Relaxed structures from a DFT study of these cases:
- an N dangling bond (backed by two Si) with S in place of the N near the interface of Si3N4 on Si(001)
- an N dangling bond (backed by two Si) near the interface of Si3N4 on Si(001)

They can include metastable forms and reference structures, such as a clean host or a free molecule. Learned potentials proposed many of the starting structures, and made any amorphous part.

A periodic cell (H17N71SSi163), relaxed in HSE06:
252
Lattice="11.5491 0 0 0 11.5491 0 0.5542 0.4135 28.1478" pbc="T T T"
N 6.866 3.535 0.042
Si 6.556 8.948 0.027
N 11.412 5.008 0.116
N 6.545 10.635 0.114
H 0.091 5.983 0.263
N 4.043 3.94 0.473
N 4.155 0.222 0.573
Si 9.707 0.452 0.798
Si 9.925 4.552 0.99
Si 9.714 8.474 0.958
Si 2.488 3.46 1.148
Si 5.642 3.801 1.22
Si 2.548 11.518 1.236
Si 2.823 7.722 1.347
Si 5.642 11.41 1.407
Si 5.217 7.834 1.554
Si 9.962 2.361 2.22
Si 2.13 5.658 2.348
Si 9.774 6.393 2.374
Si 5.889 5.808 2.513
Si 9.633 10.203 2.482
Si 5.99 1.913 2.577
Si 2.171 9.639 2.582
Si 2.269 1.802 2.706
Si 5.719 9.679 2.931
Si 8.034 2.155 3.726
Si 0.187 6.054 3.701
Si 0.199 2.143 3.788
Si 7.879 6.049 3.773
Si 0.102 9.88 3.767
Si 3.969 5.77 3.889
Si 7.828 9.846 3.953
Si 4.147 1.927 4.058
Si 3.844 9.736 4.224
Si 0.181 4.105 5.109
Si 7.931 4.075 5.115
Si 0.171 7.924 5.141
Si 0.165 0.22 5.194
Si 7.896 0.266 5.227
Si 7.856 7.884 5.241
Si 4.049 3.925 5.302
Si 3.952 7.698 5.317
Si 4.007 0.121 5.499
Si 9.829 4.054 6.517
Si 9.811 0.175 6.602
Si 2.063 4.027 6.561
Si 6.023 4.027 6.559
Si 2.024 7.845 6.612
Si 5.932 7.836 6.598
Si 9.812 7.856 6.553
Si 2.012 0.199 6.689
Si 6.016 0.181 6.686
Si 9.813 2.146 7.916
Si 9.814 5.945 7.935
Si 5.98 2.143 7.978
Si 2.039 2.15 7.984
Si 2.055 5.928 7.956
Si 5.971 5.928 7.955
Si 2.069 9.764 7.975
Si 5.974 9.751 7.974
Si 9.808 9.763 7.952
Si 4.01 2.148 9.29
Si 7.911 2.145 9.316
Si 11.687 2.146 9.348
Si 7.888 5.944 9.31
Si 11.713 5.928 9.335
Si 4.011 5.951 9.279
Si 7.886 9.733 9.339
Si 4.021 9.769 9.305
Si 11.718 9.74 9.352
Si 4.019 0.18 10.592
Si 7.892 0.178 10.601
Si 11.717 0.17 10.624
Si 4.002 4.065 10.672
Si 7.881 4.062 10.712
Si 11.718 4.056 10.74
Si 4.019 7.838 10.694
Si 7.874 7.813 10.738
Si 11.729 7.812 10.746
Si 5.951 0.216 11.921
Si 2.106 0.199 11.954
Si 5.914 4.077 12.038
Si 9.799 11.665 11.964
Si 2.118 4.073 12.088
Si 9.798 4.068 12.086
Si 2.125 7.821 12.117
Si 5.92 7.819 12.098
Si 9.798 7.777 12.106
Si 2.152 2.099 13.346
Si 5.883 2.12 13.311
Si 9.805 2.055 13.26
Si 2.083 9.847 13.322
Si 5.98 9.861 13.274
Si 9.798 9.752 13.351
Si 2.147 5.919 13.594
Si 5.882 5.902 13.556
Si 9.802 5.91 13.59
Si 7.856 2.015 14.525
Si 11.73 2.026 14.579
Si 4.052 10.015 14.572
Si 7.865 9.727 14.675
Si 11.718 9.763 14.7
Si 4.028 2.185 14.791
Si 7.811 5.829 14.917
Si 11.767 5.912 14.974
Si 4.029 5.916 15.112
Si 7.856 11.713 15.914
Si 4.118 8.213 15.973
Si 11.67 11.719 15.987
Si 4.031 0.272 16.13
Si 7.873 3.726 16.084
Si 11.712 3.783 16.094
Si 7.766 7.852 16.139
Si 11.85 7.962 16.23
Si 4.009 3.801 16.568
Si 9.718 0.661 17.236
H 9.614 9.747 17.16
Si 9.8 3.14 17.3
Si 9.752 8.247 17.284
Si 2.351 8.676 17.396
Si 6.048 11.696 17.399
Si 2.001 11.781 17.388
Si 5.904 8.521 17.464
Si 6.185 3.204 17.657
Si 1.819 3.331 17.713
N 6.091 10.121 18.17
N 2.081 10.244 18.25
N 6.302 1.544 18.471
N 1.654 1.652 18.463
N 2.769 7.432 18.547
N 5.643 7.366 18.734
H 6.375 6.668 18.814
N 9.804 3.986 18.883
N 1.336 4.53 18.927
H 11.589 7.176 18.89
H 6.838 10.067 18.873
N 6.655 4.322 18.951
Si 9.851 11.012 19.278
N 4.013 5.088 19.436
Si 4.172 6.822 19.41
N 11.114 9.817 19.438
Si 1.358 7.331 19.54
Si 9.825 8.607 19.594
Si 8.228 4.058 19.703
Si 11.336 4.24 19.755
Si 1.221 10.139 19.785
Si 0.879 1.399 20.033
N 8.683 9.927 19.994
Si 6.411 1.698 20.235
Si 5.365 4.287 20.189
Si 2.466 4.883 20.269
S 10.335 1.027 20.475
N 1.642 8.731 20.547
N 5.074 2.691 20.693
N 7.773 2.665 20.68
N 0.582 2.952 20.679
N 1.748 6.33 20.816
N 1.604 11.531 20.793
H 4.002 10.239 20.891
N 9.315 7.727 21.001
H 6.126 8.693 21.021
N 8.393 5.067 21.1
N 4.158 7.162 21.183
N 10.966 5.069 21.255
N 5.989 0.566 21.513
Si 2.583 7.718 21.53
H 6.527 5.768 21.593
Si 8.351 9.187 21.562
N 5.781 5.089 21.662
Si 9.611 6.136 21.701
N 6.628 9.227 21.727
N 3.094 4.375 21.819
N 3.997 10.4 21.898
Si 8.275 3.627 22.034
Si 11.27 3.517 22.055
Si 4.876 1.79 22.159
Si 4.288 5.695 22.211
Si 2.657 11.47 22.235
Si 5.712 10.577 22.297
N 3.162 1.573 22.364
N 9.787 2.893 22.444
H 11.604 8.73 22.466
Si 2.505 3.109 22.842
H 11.012 11.601 22.811
N 11.314 7.953 23.045
N 2.414 8.075 23.116
N 0.825 3.049 23.232
N 8.981 9.546 23.191
N 9.294 6.413 23.431
N 7.957 3.816 23.748
N 5.434 2.024 23.816
Si 9.821 8.089 23.813
N 2.089 10.84 23.801
N 10.889 11.537 23.82
N 8.229 0.96 23.856
Si 9.101 2.441 23.932
N 4.228 5.942 23.918
Si 1.11 7.424 23.938
N 6.069 10.818 24.005
N 1.37 5.785 24.11
Si 9.227 11.086 24.165
H 4.427 7.929 24.252
Si 2.664 9.252 24.312
Si 6.593 0.882 24.44
N 3.088 3.523 24.379
Si 8.394 5.331 24.5
H 0.615 5.274 24.558
N 4.297 8.833 24.693
Si 2.839 5.196 24.753
Si 0.797 11.547 24.774
Si 11.982 2.747 24.852
N 7.045 6.301 24.904
Si 5.498 5.636 25.025
N 10.277 2.516 25.099
Si 4.469 2.788 25.072
N 1.4 8.442 25.32
Si 5.561 9.771 25.288
N 1.297 1.488 25.537
N 10.094 8.412 25.537
N 5.235 4.136 25.794
N 8.796 10.836 25.84
N 11.95 4.086 25.915
N 9.124 4.898 26.031
N 11.89 10.721 26.146
N 6.577 1.008 26.184
Si 11.657 9.047 26.25
N 3.929 1.723 26.317
Si 10.312 3.731 26.271
N 6.98 8.838 26.285
Si 8.816 9.229 26.345
N 2.818 5.331 26.494
Si 6.767 7.072 26.455
N 4.757 10.575 26.525
N 5.193 6.512 26.573
Si 2.312 1.713 26.943
Si 5.043 0.628 27.001
H 4.034 10.039 26.984
Si 7.999 11.934 27.026
Si 4.443 5.055 27.075
Si 1.425 4.567 27.17
H 10.26 3.258 27.656
Si 8.584 5.091 27.695
N 7.785 6.588 27.707
Si 11.995 11.076 27.823
N 9.031 1.316 27.902
N 2.07 3.176 27.945
N 11.597 9.253 28.017
N 2.034 11.882 27.999
H 7.757 2.982 28.128
H 8.384 7.321 28.074
H 2.995 8.319 28.066
N 8.84 9.004 28.054
